Relaxed structures from a DFT study of the reaction O-H* + Zr(OtBu)4 → O-Zr(OtBu)3* + tBuOH (first ligand exchange) on hydroxylated monoclinic ZrO2(-111), with 4.5 bridging OH per nm²

They can include metastable forms, forms that only their symmetry keeps from distorting, and reference structures, such as a clean host or a free molecule. Many lattices were held, and may come from another functional. Learned potentials proposed many of the starting structures, and made any amorphous part.

A free molecule (16 C, 36 H, 4 O and 1 Zr atoms), relaxed in r2SCAN+rVV10:
57
pbc="F F F"
Zr 0.023 -0.048 0.01
C -0.724 -0.289 4.066
C -1.671 -0.398 2.875
C -2.692 0.736 2.891
C -2.37 -1.754 2.864
O -0.906 -0.287 1.692
H -1.268 -0.385 5.01
H -0.215 0.679 4.055
H 0.033 -1.077 4.018
H -3.301 0.703 3.799
H -3.354 0.658 2.025
H -2.181 1.701 2.848
H -3.012 -1.837 1.983
H -2.986 -1.886 3.758
H -1.631 -2.559 2.828
C -1.827 3.588 -0.556
C -1.013 2.737 -1.527
C -1.85 2.353 -2.744
C 0.256 3.469 -1.953
O -0.636 1.55 -0.86
H -2.147 4.522 -1.027
H -2.715 3.04 -0.23
H -1.228 3.83 0.325
H -1.27 1.71 -3.41
H -2.163 3.241 -3.301
H -2.743 1.808 -2.428
H 0.867 3.703 -1.077
H 0.845 2.841 -2.626
H 0.015 4.403 -2.469
C -1.675 -3.51 -1.335
C -0.592 -2.659 -1.993
C -1.085 -2.089 -3.32
C 0.684 -3.47 -2.194
O -0.296 -1.58 -1.131
H -2.576 -2.913 -1.173
H -1.935 -4.368 -1.962
H -1.326 -3.878 -0.367
H -1.976 -1.477 -3.156
H -0.312 -1.461 -3.769
H -1.335 -2.889 -4.022
H 0.509 -4.321 -2.859
H 1.463 -2.84 -2.631
H 1.045 -3.848 -1.234
C 4.076 -0.744 -0.155
C 3.292 0.287 0.651
C 3.722 1.703 0.279
C 3.466 0.047 2.148
O 1.922 0.145 0.337
H 5.146 -0.68 0.061
H 3.73 -1.752 0.089
H 3.926 -0.578 -1.225
H 3.144 2.434 0.851
H 4.784 1.858 0.489
H 3.547 1.88 -0.785
H 2.857 0.755 2.716
H 4.512 0.168 2.445
H 3.147 -0.966 2.406

A slab (16 C, 48 H, 82 O and 37 Zr atoms), relaxed in r2SCAN+rVV10 with the first 45 atoms held:
183
Lattice="11.9703 0 0 -4.9808 11.1149 0 0 0 30" pbc="T T F"
H 0.136 2.003 6.001
H 6.455 5.707 6.001
H 0.808 9.414 6
H 7.439 2.71 6.131
H 1.79 6.416 6.131
H -3.862 10.115 6.135
O -0.314 2.757 6.399
O 6.005 6.461 6.4
O 0.357 10.167 6.4
O 7.946 3.331 6.665
O 2.297 7.037 6.664
O -3.355 10.739 6.665
O 10.665 0.424 7.316
O 5.014 4.129 7.315
O -0.636 7.834 7.316
O 4.15 0.677 7.63
O 8.146 0.699 7.563
Zr 9.684 2.355 7.648
O -1.501 4.382 7.631
O 2.496 4.404 7.561
Zr 4.033 6.059 7.648
O -3.154 8.109 7.562
O 4.819 8.087 7.63
Zr -1.617 9.764 7.648
Zr 3.741 2.632 8.046
Zr -1.91 6.337 8.046
Zr 4.411 10.042 8.046
Zr 6.226 0.108 8.101
Zr 0.575 3.813 8.1
Zr 6.894 7.518 8.101
O 1.75 2.014 8.175
O 8.07 5.719 8.178
O 2.42 9.424 8.178
Zr 0.501 0.4 8.405
Zr 6.821 4.106 8.405
Zr 1.17 7.811 8.405
O 5.89 2.14 8.743
O 0.24 5.845 8.743
O 6.559 9.55 8.743
O -0.659 2.231 9.026
O 5.661 5.936 9.027
O 0.01 9.641 9.027
O 8.57 3.07 9.241
O 2.919 6.775 9.241
O -2.731 10.48 9.24
O 3.804 3.015 9.982
O -1.863 6.715 9.975
O 4.465 10.431 10.014
O 6.699 0.186 10.329
O 1.019 3.886 10.297
O 7.344 7.603 10.328
O 0.241 0.323 10.547
O 6.57 4.006 10.543
O 0.92 7.739 10.545
Zr 5.572 2.021 10.85
Zr -0.091 5.729 10.829
Zr 6.196 9.467 10.903
O 4.247 0.474 11.01
O 4.914 7.874 11.038
O -1.406 4.16 11.073
Zr 6.049 6.028 11.13
Zr -0.269 2.337 11.177
Zr 0.398 9.758 11.163
Zr -2.683 10.983 11.245
Zr 8.623 3.514 11.282
Zr 2.964 7.249 11.266
O 9.75 1.721 11.436
O 4.102 5.435 11.405
O -1.568 9.153 11.408
Zr 2.775 3.868 11.564
Zr -2.884 7.586 11.562
Zr 8.465 0.142 11.652
O 1.788 1.893 11.869
O 8.117 5.528 11.895
O 2.472 9.288 11.92
O 1.641 5.682 12.05
O 7.302 1.967 12.131
O -4.001 9.431 12.113
O 4.564 2.931 12.433
O -1.128 6.626 12.378
O 5.228 10.315 12.546
O -0.219 2.769 13.218
O 6.124 6.521 13.151
O 0.454 10.258 13.167
O 3.305 7.282 13.404
O -2.343 11.101 13.383
O 8.966 3.563 13.558
O 2.479 3.772 13.673
O -3.228 7.468 13.653
O 8.184 0.094 13.818
Zr 1.518 1.786 14.036
Zr 7.857 5.452 14.018
Zr 2.161 9.165 14.021
O 0.902 7.614 14.199
Zr 2.108 5.78 14.34
Zr -1.088 7.01 14.299
Zr -3.54 9.515 14.296
O 0.244 0.184 14.394
Zr 7.687 2.038 14.412
Zr 4.561 3.29 14.379
O 6.586 3.865 14.403
O 0.13 5.226 14.626
Zr 5.253 10.646 14.647
O 5.728 1.479 14.701
Zr 5.048 7.223 14.681
O -1.481 8.95 14.731
Zr -1.206 3.682 14.823
O 6.51 8.893 14.823
Zr -0.702 10.984 14.751
O 4.186 5.286 14.892
O -2.344 5.507 15.047
O 3.975 9.03 15.012
O 3.311 1.787 15.136
O 9.867 1.653 15.278
O 0.567 2.715 15.698
O 6.74 6.268 15.702
O 1.028 10.029 15.732
O -2.597 10.549 16.007
O 2.446 6.582 16.202
H 1.572 10.652 16.231
H 7.22 6.82 16.327
H 1.936 0.187 16.41
O 7.758 1.925 16.54
H 1.777 7.186 16.544
H 0.458 2.339 16.59
H -0.779 6.491 16.768
O 10.273 3.734 17.004
H 4.626 7.689 17.027
O 4.904 10.692 16.974
H 6.98 2.075 17.084
H 8.922 6.208 17.083
H 6.237 8.519 17.136
H 2.744 9.041 17.055
H 0.419 5.298 17.312
Zr 9.801 1.666 17.457
C -0.498 5.822 17.586
C 5.284 8.329 17.629
H 2.314 2.081 17.669
C -1.622 4.853 17.947
H 8.179 4.873 17.966
C 9.008 5.582 17.969
C 3.087 9.457 17.996
C 4.593 9.655 17.961
H -4.036 10.507 18.025
O -0.305 1.512 18.201
H 2.587 10.41 18.177
H -0.29 6.465 18.447
H 5.467 7.757 18.543
C 1.921 2.297 18.669
H 1.555 3.327 18.667
H 2.809 8.766 18.799
H -2.533 10.975 18.817
H 8.931 6.214 18.859
C -3.622 10.983 18.915
H 6.613 3.461 19.038
H 6.183 0.922 19.119
C 0.816 1.31 19.062
O 8.711 1.815 19.091
H -0.261 3.943 19.341
C -1.279 4.325 19.336
C 5.081 10.069 19.348
H 2.754 2.228 19.375
H 6.166 10.117 19.377
H 10.022 3.525 19.646
H 4.675 11.033 19.651
H -3.874 10.364 19.778
C 7.105 3.359 20.011
C 6.709 0.9 20.079
C 7.774 1.992 20.144
H 7.837 4.163 20.108
H -1.345 5.14 20.063
H 4.751 9.32 20.075
H 2.174 11.027 20.207
C 0.404 1.535 20.518
H 0.142 2.574 20.717
H 11.514 0.91 20.765
H 6.348 3.489 20.789
H 5.97 1.048 20.872
H 1.228 1.258 21.182
C 8.519 1.902 21.477
H 9.297 2.666 21.536
H 8.99 0.922 21.586
H 7.83 2.046 22.315

A slab (16 C, 48 H, 82 O and 37 Zr atoms), relaxed in r2SCAN+rVV10 with the first 45 atoms held:
183
Lattice="11.9703 0 0 -4.9808 11.1149 0 0 0 30" pbc="T T F"
H 0.136 2.003 6.001
H 6.455 5.707 6.001
H 0.808 9.414 6
H 7.439 2.71 6.131
H 1.79 6.416 6.131
H -3.862 10.115 6.135
O -0.314 2.757 6.399
O 6.005 6.461 6.4
O 0.357 10.167 6.4
O 7.946 3.331 6.665
O 2.297 7.037 6.664
O -3.355 10.739 6.665
O 10.665 0.424 7.316
O 5.014 4.129 7.315
O -0.636 7.834 7.316
O 4.15 0.677 7.63
O 8.146 0.699 7.563
Zr 9.684 2.355 7.648
O -1.501 4.382 7.631
O 2.496 4.404 7.561
Zr 4.033 6.059 7.648
O -3.154 8.109 7.562
O 4.819 8.087 7.63
Zr -1.617 9.764 7.648
Zr 3.741 2.632 8.046
Zr -1.91 6.337 8.046
Zr 4.411 10.042 8.046
Zr 6.226 0.108 8.101
Zr 0.575 3.813 8.1
Zr 6.894 7.518 8.101
O 1.75 2.014 8.175
O 8.07 5.719 8.178
O 2.42 9.424 8.178
Zr 0.501 0.4 8.405
Zr 6.821 4.106 8.405
Zr 1.17 7.811 8.405
O 5.89 2.14 8.743
O 0.24 5.845 8.743
O 6.559 9.55 8.743
O -0.659 2.231 9.026
O 5.661 5.936 9.027
O 0.01 9.641 9.027
O 8.57 3.07 9.241
O 2.919 6.775 9.241
O -2.731 10.48 9.24
O 3.803 3.021 9.979
O -1.865 6.708 9.977
O 4.462 10.435 10.016
O 6.695 0.175 10.326
O 1.019 3.887 10.293
O 7.346 7.598 10.327
O 0.243 0.322 10.547
O 6.569 4.012 10.539
O 0.923 7.742 10.545
Zr -0.093 5.726 10.829
Zr 5.576 2.02 10.85
Zr 6.194 9.465 10.894
O 4.248 0.474 11.012
O 4.914 7.874 11.036
O -1.404 4.158 11.092
Zr 6.052 6.024 11.124
Zr -0.266 2.337 11.172
Zr 0.399 9.758 11.165
Zr -2.68 10.978 11.241
Zr 8.617 3.498 11.291
Zr 2.963 7.254 11.267
O 9.76 1.716 11.438
O 4.103 5.441 11.404
O -1.57 9.148 11.403
Zr 2.779 3.876 11.56
Zr -2.883 7.582 11.564
Zr 8.453 0.158 11.664
O 1.795 1.894 11.863
O 8.125 5.513 11.907
O 2.474 9.294 11.93
O 1.638 5.685 12.048
O 7.304 1.969 12.089
O -4 9.426 12.108
O 4.564 2.944 12.429
O -1.114 6.638 12.384
O 5.223 10.302 12.544
O 6.135 6.52 13.14
O -0.209 2.77 13.216
O 0.444 10.239 13.172
O 3.296 7.279 13.405
O -2.323 11.098 13.377
O 8.959 3.538 13.607
O 2.484 3.781 13.672
O -3.223 7.468 13.655
O 8.194 0.112 13.84
Zr 1.529 1.78 14.013
Zr 7.86 5.438 14.024
Zr 2.16 9.181 14.027
O 0.256 0.17 14.336
Zr 2.116 5.786 14.349
Zr -1.082 7.021 14.304
O 0.913 7.623 14.25
Zr -3.531 9.514 14.29
Zr 4.559 3.293 14.377
O 6.575 3.878 14.439
Zr 7.659 2.038 14.567
O 0.133 5.236 14.649
Zr 5.27 10.619 14.608
O 5.694 1.473 14.651
Zr 5.06 7.215 14.664
Zr -1.193 3.699 14.801
O 6.525 8.886 14.844
O -1.484 8.954 14.757
Zr -0.707 10.992 14.758
O 4.19 5.3 14.897
O -2.335 5.517 15.046
O 3.984 9.008 15.005
O 3.292 1.804 15.15
O 10.009 1.61 15.264
O 0.56 2.677 15.681
O 6.749 6.295 15.71
O 1.033 10.073 15.732
O -2.622 10.567 16.009
H 7.225 6.974 16.2
H 1.562 10.73 16.207
O 2.385 6.472 16.262
H 1.9 0.217 16.377
O 7.801 1.914 16.548
H 0.95 2.976 16.506
H 1.701 7.059 16.601
H -0.839 6.447 16.829
O 10.291 3.719 16.989
H 2.704 8.98 16.993
O 4.834 10.674 16.962
H 8.807 6.088 17.058
H 4.7 7.695 17.078
Zr 9.796 1.64 17.294
H 6.254 8.587 17.305
H 0.363 5.335 17.501
H 2.096 1.952 17.705
C -0.599 5.817 17.688
C 5.271 8.371 17.725
H 8.102 4.728 17.924
C 8.9 5.473 17.947
C 3.005 9.403 17.944
H 7.586 1.994 18.045
C -1.702 4.801 17.967
C 4.501 9.67 17.967
H -4.07 10.549 18.011
H 2.453 10.33 18.122
O -0.547 1.446 18.424
H -0.492 6.484 18.549
H 1.334 3.262 18.644
C 1.715 2.237 18.691
H 5.399 7.823 18.663
H 2.742 8.691 18.733
H 8.774 6.104 18.833
O 8.138 1.916 18.913
C -3.798 10.94 18.992
H 5.614 1.142 19.131
H -2.706 10.931 19.064
C 0.637 1.256 19.176
H 6.167 3.657 19.184
H 2.569 2.229 19.375
H -0.427 3.838 19.424
C -1.436 4.234 19.358
C 4.858 10.171 19.365
H 5.927 10.29 19.487
H 9.355 0.01 19.579
H 9.835 3.436 19.604
H -4.176 10.252 19.752
C 6.207 1.022 20.044
H 6.624 0.013 20.057
C 7.315 2.066 20.107
C 6.729 3.473 20.104
H -1.55 5.029 20.101
H 4.497 9.445 20.1
H 7.519 4.222 20.179
C 0.351 1.49 20.662
H 5.537 1.13 20.902
H 0.1 2.532 20.872
H 11.484 0.864 20.981
H 6.049 3.598 20.952
H 1.227 1.222 21.261
C 8.197 1.848 21.324
H 9.036 2.547 21.336
H 8.591 0.83 21.352
H 7.609 2.008 22.231

A slab (16 C, 48 H, 82 O and 37 Zr atoms), relaxed in r2SCAN+rVV10 with the first 45 atoms held:
183
Lattice="11.9703 0 0 -4.9808 11.1149 0 0 0 30" pbc="T T F"
H 0.136 2.003 6.001
H 6.455 5.707 6.001
H 0.808 9.414 6
H 7.439 2.711 6.131
H 1.79 6.416 6.131
H -3.862 10.115 6.135
O -0.314 2.757 6.399
O 6.005 6.461 6.4
O 0.357 10.167 6.4
O 7.946 3.331 6.665
O 2.297 7.037 6.664
O -3.355 10.739 6.665
O 10.665 0.424 7.316
O 5.014 4.129 7.315
O -0.636 7.834 7.316
O 4.149 0.677 7.63
O 8.146 0.699 7.563
Zr 9.684 2.355 7.648
O -1.501 4.382 7.631
O 2.496 4.404 7.561
Zr 4.033 6.059 7.648
O -3.155 8.109 7.562
O 4.819 8.087 7.63
Zr -1.617 9.764 7.648
Zr 3.741 2.632 8.046
Zr -1.91 6.337 8.046
Zr 4.411 10.042 8.046
Zr 6.226 0.108 8.101
Zr 0.575 3.813 8.1
Zr 6.894 7.518 8.101
O 1.751 2.014 8.175
O 8.07 5.719 8.178
O 2.42 9.424 8.178
Zr 0.501 0.4 8.405
Zr 6.821 4.106 8.405
Zr 1.17 7.811 8.405
O 5.89 2.14 8.743
O 0.24 5.845 8.743
O 6.559 9.55 8.743
O -0.659 2.231 9.026
O 5.661 5.936 9.027
O 0.01 9.641 9.027
O 8.57 3.07 9.241
O 2.919 6.775 9.241
O -2.731 10.48 9.241
O 3.798 3.032 10.006
O -1.838 6.735 9.978
O 4.487 10.478 9.972
O 6.673 0.218 10.326
O 1.048 3.888 10.322
O 7.352 7.602 10.295
O 0.255 0.328 10.547
O 6.57 4.031 10.536
O 0.904 7.725 10.553
Zr -0.077 5.726 10.848
Zr 6.22 9.446 10.838
Zr 5.528 2.068 10.893
O 4.901 7.885 10.945
O 4.242 0.468 11.006
O -1.407 4.163 10.967
Zr 6.03 6.046 11.129
Zr -0.246 2.334 11.156
Zr 8.633 3.566 11.244
Zr 2.957 7.279 11.247
Zr 0.386 9.773 11.205
Zr -2.672 10.983 11.278
O 4.104 5.456 11.449
O 9.768 1.744 11.484
Zr -2.872 7.562 11.546
O -1.543 9.128 11.463
Zr 8.417 0.168 11.553
Zr 2.816 3.844 11.657
O 1.823 1.88 11.922
O 8.093 5.588 11.868
O 2.438 9.325 11.85
O 7.312 2.02 12.107
O 1.661 5.681 12.092
O -4.001 9.389 12.071
O -1.186 6.506 12.442
O 5.144 10.237 12.421
O 4.578 2.931 12.518
O -0.124 3.011 13.129
O 6.159 6.693 13.132
O 0.466 10.353 13.256
O 8.994 3.709 13.43
O 3.341 7.406 13.358
O -2.266 11.024 13.393
O 8.131 0.103 13.681
O -3.172 7.509 13.681
O 0.169 0.273 13.849
O 2.486 3.801 13.797
O 0.823 7.65 13.925
Zr 7.874 5.527 13.995
Zr 2.209 9.196 14.008
Zr 1.617 1.716 14.094
O 6.57 3.948 14.174
Zr -3.571 9.553 14.22
Zr 7.794 2.108 14.262
Zr 2.058 5.877 14.269
Zr 5.264 10.795 14.333
Zr -1.091 7.043 14.364
Zr 4.605 3.448 14.594
Zr -1.205 3.64 14.632
Zr 5.044 7.354 14.653
O 9.8 1.69 14.847
O 4.152 5.45 14.846
O 3.497 1.755 14.95
O 0.152 5.305 14.856
O 6.542 9.054 14.887
O -1.564 8.988 15.018
O 4.057 9.199 15.005
Zr -0.624 10.935 14.953
O -2.349 5.468 15.132
O 6.007 1.488 15.18
O 0.347 2.551 15.713
O 6.746 6.356 15.7
O 1.163 9.819 15.704
O -3.045 11.051 15.711
O 2.456 7.037 15.95
H 7.267 6.972 16.229
O 7.92 2.914 16.293
H 2.473 4.277 16.349
H 1.82 7.66 16.323
H 0.841 3.07 16.357
H 7.574 3.809 16.423
H 1.687 10.224 16.438
H 1.594 0.102 16.592
H 5.237 10.522 16.817
O 4.924 3.376 16.872
H 3.901 6.118 17.173
H -0.857 8.804 17.238
H 3.636 8.794 17.157
O 4.645 0.332 17.3
Zr 6.336 1.729 17.301
H 2.39 2.793 17.335
H 9.921 1.071 17.411
C 2.611 3.866 17.351
O 7.564 0.107 17.552
C 9.975 0.02 17.695
C 4.049 4.05 17.82
C 4.4 5.533 17.942
H 5.475 5.667 17.859
H 1.914 4.386 18.016
H -2.797 10.118 17.967
H 9.476 3.442 18.134
H 0.682 8.993 18.103
H 7.603 5.171 18.217
C -0.396 9.145 18.168
C 3.616 9.12 18.196
C 3.671 10.64 18.293
C -0.728 10.616 18.423
H 5.824 10.991 18.394
H 2.417 0.661 18.598
H 2.713 8.728 18.675
H 4.477 8.685 18.715
C -2.235 10.735 18.673
O 7.048 2.647 18.899
H 4.068 5.918 18.912
H -0.783 8.539 18.995
H 3.848 2.332 19.096
C 9.366 3.315 19.214
C 4.113 3.387 19.192
C 7.538 4.984 19.294
H 9.715 2.317 19.48
H 1.089 11.102 19.494
H 5.097 3.465 19.647
C 7.903 3.536 19.613
H 6.526 5.218 19.627
H 10.002 4.045 19.723
H -2.476 10.375 19.679
C 0.017 11.06 19.682
H 8.23 5.665 19.799
C 3.578 11.015 19.775
H 8.304 0.948 19.894
H 3.377 3.854 19.852
H 4.668 0.919 20.047
H 2.813 10.418 20.276
H 4.529 10.814 20.277
H -0.144 10.336 20.486
C 7.71 3.293 21.111
H 7.986 2.273 21.389
H 6.664 3.451 21.389
H 8.328 3.984 21.692

A slab (16 C, 48 H, 82 O and 37 Zr atoms), relaxed in r2SCAN+rVV10 with the first 45 atoms held:
183
Lattice="11.9703 0 0 -4.9808 11.1149 0 0 0 30" pbc="T T F"
H 0.136 2.003 6.001
H 6.455 5.707 6.001
H 0.808 9.414 6
H 7.439 2.71 6.131
H 1.79 6.416 6.131
H -3.862 10.115 6.135
O -0.314 2.757 6.399
O 6.005 6.461 6.4
O 0.357 10.167 6.4
O 7.946 3.331 6.665
O 2.297 7.037 6.664
O -3.355 10.739 6.665
O 10.665 0.424 7.316
O 5.014 4.129 7.315
O -0.636 7.834 7.316
O 4.15 0.677 7.63
O 8.146 0.699 7.563
Zr 9.684 2.355 7.648
O -1.501 4.382 7.631
O 2.496 4.404 7.561
Zr 4.033 6.059 7.648
O -3.154 8.109 7.562
O 4.819 8.087 7.63
Zr -1.617 9.764 7.648
Zr 3.741 2.632 8.046
Zr -1.91 6.337 8.046
Zr 4.411 10.042 8.046
Zr 6.226 0.108 8.101
Zr 0.575 3.813 8.1
Zr 6.894 7.518 8.101
O 1.75 2.014 8.175
O 8.07 5.719 8.178
O 2.42 9.424 8.178
Zr 0.501 0.4 8.405
Zr 6.821 4.106 8.405
Zr 1.17 7.811 8.405
O 5.89 2.14 8.743
O 0.24 5.845 8.743
O 6.559 9.55 8.743
O -0.659 2.231 9.026
O 5.661 5.936 9.027
O 0.01 9.641 9.027
O 8.57 3.07 9.241
O 2.919 6.775 9.241
O -2.731 10.48 9.24
O 3.796 3.008 9.992
O -1.849 6.728 9.994
O 4.467 10.428 9.982
O 6.681 0.197 10.312
O 1.035 3.899 10.326
O 7.355 7.6 10.314
O 0.244 0.316 10.547
O 6.564 4.023 10.548
O 0.91 7.721 10.544
Zr 5.557 2.031 10.846
Zr 6.234 9.439 10.844
Zr -0.097 5.742 10.864
O 4.244 0.462 11.028
O -1.406 4.175 11.011
O 4.918 7.87 11.018
Zr 0.396 9.742 11.143
Zr -0.282 2.339 11.173
Zr 6.041 6.047 11.174
Zr 8.617 3.564 11.26
Zr 2.973 7.253 11.26
Zr -2.686 10.956 11.277
O 9.741 1.734 11.418
O 4.09 5.425 11.417
O -1.547 9.141 11.438
Zr 8.429 0.161 11.578
Zr 2.772 3.859 11.595
Zr -2.869 7.569 11.596
O 1.785 1.861 11.898
O 8.098 5.595 11.89
O 2.448 9.28 11.871
O 7.305 1.998 12.106
O 1.653 5.696 12.118
O -4 9.394 12.095
O 4.545 2.887 12.448
O 5.191 10.293 12.424
O -1.11 6.605 12.475
O -0.211 2.853 13.189
O 6.089 6.512 13.207
O 0.468 10.271 13.171
O 8.988 3.687 13.388
O 3.344 7.359 13.397
O -2.339 11.041 13.457
O 8.089 0.04 13.685
O 2.447 3.742 13.703
O -3.182 7.481 13.719
Zr 1.521 1.772 14.036
Zr 7.837 5.49 14.034
Zr 2.222 9.174 14.013
O 0.236 0.178 14.227
O 0.919 7.608 14.233
Zr 7.787 2.098 14.306
O 6.59 3.88 14.282
Zr 2.1 5.785 14.327
Zr 4.597 3.259 14.391
Zr -1.07 7.016 14.441
Zr -3.577 9.481 14.364
Zr 5.236 10.674 14.37
O 9.833 1.547 14.705
Zr -0.586 10.965 14.717
O 5.859 1.484 14.823
Zr -1.34 3.568 14.769
O 0.174 5.209 14.823
O 4.177 5.212 14.805
Zr 4.965 7.248 14.799
O 6.442 8.875 14.75
O -1.5 9.031 14.918
O 3.336 1.707 15.096
O -2.334 5.476 15.116
O 3.969 9.165 15.127
O 0.37 2.545 15.756
O 6.715 6.274 15.77
O 1.095 9.971 15.75
O 8.683 3.126 16.031
O 2.975 6.841 16.03
O -3.334 10.304 16.331
H 1.595 10.584 16.301
H 0.88 3.006 16.433
H 7.229 6.807 16.388
H 2.518 7.59 16.434
H -4.022 10.978 16.429
H 8.227 3.866 16.451
H 11.014 0.045 16.611
H 0.064 7.714 16.644
H -1.056 6.322 16.989
H 5.424 1.87 17.146
H 3.1 2.953 17.119
H 4.328 10.917 17.148
H 6.324 8.677 17.204
C -0.27 6.976 17.386
C 10.319 0.087 17.462
H 0.59 6.347 17.639
H 10.307 1.133 17.774
H 4.723 8.521 17.97
O -1.949 8.468 18.134
C 5.764 8.818 18.135
C 5.4 1.904 18.239
C 3.145 3.016 18.21
O 3.384 0.635 18.273
H 0.532 9.396 18.354
H 3.583 3.977 18.496
H 5.965 1.047 18.621
H 5.899 2.819 18.572
H 2.124 2.967 18.605
C -0.824 7.732 18.588
Zr -2.786 10.205 18.614
C 5.877 10.285 18.559
C 3.962 1.839 18.749
O -4.737 10.602 18.759
H 6.192 8.173 18.91
C 0.245 8.681 19.133
H -2.06 6.101 19.28
H 1.137 8.128 19.446
C -1.268 6.75 19.666
H 4.023 10.363 19.692
C 5.094 10.532 19.846
H -0.436 6.125 20.003
H -0.141 9.234 19.995
H 10.22 0.449 20.177
C 3.949 1.852 20.274
H -1.658 7.302 20.523
O -2.555 10.006 20.549
H 2.921 1.811 20.64
H 5.436 9.865 20.639
H 4.481 0.981 20.664
H 4.422 2.76 20.659
H 7.211 8.763 21.276
H 0.411 0.179 21.598
H -3.383 7.722 21.672
C -2.995 9.848 21.883
C 8.053 8.631 21.959
H 1.887 0.853 22.316
C -3.759 11.102 22.305
H -1.222 8.747 22.465
H -1.098 10.503 22.683
C -1.769 9.645 22.77
H 7.663 8.496 22.972
H -4.183 10.985 23.306
H -2.057 9.533 23.82

A slab (12 C, 38 H, 81 O and 37 Zr atoms), relaxed in r2SCAN+rVV10 with the first 45 atoms held:
168
Lattice="11.9703 0 0 -4.9808 11.1149 0 0 0 30" pbc="T T F"
H 0.136 2.003 6.001
H 6.455 5.707 6.001
H 0.808 9.414 6
H 7.439 2.711 6.131
H 1.79 6.416 6.131
H -3.862 10.115 6.135
O -0.314 2.757 6.399
O 6.005 6.461 6.4
O 0.357 10.167 6.4
O 7.946 3.331 6.665
O 2.297 7.037 6.664
O -3.355 10.739 6.665
O 10.665 0.424 7.316
O 5.014 4.129 7.315
O -0.636 7.834 7.316
O 4.149 0.677 7.63
O 8.146 0.699 7.563
Zr 9.684 2.355 7.648
O -1.501 4.382 7.631
O 2.496 4.404 7.561
Zr 4.033 6.059 7.648
O -3.155 8.109 7.562
O 4.819 8.087 7.63
Zr -1.617 9.764 7.648
Zr 3.741 2.632 8.046
Zr -1.91 6.337 8.046
Zr 4.411 10.042 8.046
Zr 6.226 0.108 8.101
Zr 0.575 3.813 8.1
Zr 6.894 7.518 8.101
O 1.751 2.014 8.175
O 8.07 5.719 8.178
O 2.42 9.424 8.178
Zr 0.501 0.4 8.405
Zr 6.821 4.106 8.405
Zr 1.17 7.811 8.405
O 5.89 2.14 8.743
O 0.24 5.845 8.743
O 6.559 9.55 8.743
O -0.659 2.231 9.026
O 5.661 5.936 9.027
O 0.01 9.641 9.027
O 8.57 3.07 9.241
O 2.919 6.775 9.241
O -2.731 10.48 9.241
O 3.791 3.008 9.977
O -1.861 6.694 9.992
O 4.471 10.424 10.003
O 6.688 0.178 10.318
O 1.019 3.902 10.308
O 7.351 7.597 10.336
O 0.24 0.315 10.546
O 6.569 4.018 10.543
O 0.917 7.728 10.544
Zr 5.566 2.022 10.838
Zr -0.093 5.734 10.84
Zr 6.214 9.458 10.887
O 4.253 0.465 11.041
O 4.92 7.877 11.036
O -1.404 4.164 11.075
Zr -0.276 2.334 11.173
Zr 6.042 6.035 11.166
Zr 0.396 9.746 11.169
Zr -2.679 10.964 11.247
Zr 8.617 3.528 11.286
Zr 2.971 7.268 11.255
O 9.752 1.726 11.441
O 4.081 5.448 11.391
O -1.572 9.131 11.391
Zr 8.454 0.14 11.618
Zr 2.774 3.875 11.562
Zr -2.88 7.564 11.586
O 1.784 1.877 11.861
O 8.105 5.538 11.917
O 2.461 9.291 11.906
O 7.302 1.974 12.081
O 1.644 5.704 12.103
O -3.993 9.411 12.114
O 4.55 2.967 12.391
O -1.095 6.621 12.434
O 5.228 10.312 12.51
O -0.223 2.785 13.219
O 6.08 6.474 13.196
O 0.414 10.126 13.192
O 3.312 7.348 13.393
O -2.321 11.07 13.388
O 8.941 3.599 13.541
O 8.157 0.057 13.743
O 2.442 3.743 13.663
O -3.224 7.445 13.682
Zr 1.535 1.761 14.01
Zr 7.822 5.45 14.049
Zr 2.166 9.188 14.04
O 0.244 0.173 14.288
Zr 4.548 3.239 14.345
Zr 2.139 5.791 14.307
Zr -3.557 9.491 14.3
O 5.651 1.411 14.439
Zr 7.633 2.013 14.361
Zr -1.07 6.985 14.367
O 0.938 7.588 14.37
O 6.569 3.846 14.455
Zr 5.273 10.657 14.555
Zr -1.222 3.637 14.808
O 0.185 5.191 14.768
O 4.17 5.224 14.766
Zr 4.955 7.226 14.767
O -1.495 8.916 14.802
O 6.48 8.883 14.764
Zr -0.707 10.953 14.771
O 9.803 1.66 15.107
O -2.34 5.476 15.11
O 3.978 9.11 15.107
O 3.288 1.78 15.163
O 0.517 2.558 15.722
O 6.699 6.289 15.76
O 1.087 10.116 15.758
O -2.676 10.553 16.02
O 2.992 6.794 16.057
H 1.595 10.849 16.152
H 7.218 6.881 16.314
H 1.848 0.21 16.378
O 7.538 1.625 16.358
H 1.016 3.031 16.393
H 2.511 7.546 16.426
H -0.834 6.142 16.986
H 6.256 8.376 17.047
O 5.342 10.957 16.98
O 10.24 3.49 17.055
Zr 9.263 1.629 17.215
H 7.576 9.5 17.413
H 0.455 5.033 17.48
H 8.788 5.673 17.488
H 3.953 8.812 17.727
C -0.489 5.489 17.788
C 6.654 9.054 17.797
C -1.545 4.451 18.143
C 5.618 10.112 18.136
H 5.916 1.275 18.369
C 9.09 5.138 18.39
H 8.32 4.404 18.632
C 4.321 9.43 18.55
H -0.294 6.113 18.664
H 6.888 8.479 18.697
H 3.558 10.17 18.796
H 0.106 0.379 18.894
O 8.449 1.591 19.01
H 1.52 10.842 18.996
H -0.127 3.164 19.153
H 9.166 5.847 19.221
C 6.19 10.99 19.25
C 6.217 0.745 19.277
C -1.063 3.688 19.375
H 4.477 8.792 19.426
H 6.542 3.424 19.49
H 10.449 0.618 19.595
H 10.162 2.964 19.71
C 7.38 1.479 19.942
H 5.362 0.685 19.956
H 6.462 10.376 20.113
H -0.874 4.383 20.197
C 6.934 2.88 20.353
H 7.771 3.443 20.774
H 3.241 10.831 20.89
H 6.144 2.821 21.107
C 7.887 0.718 21.166
H 8.728 1.251 21.62
H 7.096 0.622 21.914
